## silicon (100)-(2×1) surface with one OH group and one hydrogen atom per dimer and the groups lined up on one side of the row, band of the symmetric C-H stretch of CH3 bonded to N (3 modes per cell) at the reacting site after the step O-H* + Hf(NEtMe)4 → O-Hf(NEtMe)3* + HNEtMe, 1.2 nm² cell
r2SCAN+rVV10 results
remark: not checked against measurements; this method's intensities are noisy on Si and Ge, and weak ones by twofold or more; the product may have lower forms
integrated IR absorption intensity per cell, polarised along the surface normal: 100 km/mol

## amorphous SiO2 with 4.1 OH/nm², band of the Si-O stretch of OH bonded to Si (mixed with the motion of the slab's own bonds; 3 modes per cell) at the reacting site before the step O-H* + SiMe3Cl → O-SiMe3* + HCl, 1.5 nm² cell
rev-vdW-DF2 results
remark: not checked against measurements; one small patch, and a learned potential made the glass
integrated IR absorption intensity per cell, polarised along the surface normal: 180 km/mol